YNiZn<sub>11</sub> in C2/m
functional: r2SCAN
energy width ΔE of the hyperbolic window: 0.00 eV
interband ε<sub>2</sub> averaged over 800–2500 nm: 45